DFT results

Calculations on a single Cu adatom on Cu(111) with Pt in a quarter of its top layer with DFT-PBEsol (remark: not checked against measurements; the added element's arrangement is assumed) yield an Ea for hopping along the fast-diffusion direction of 0.114 eV.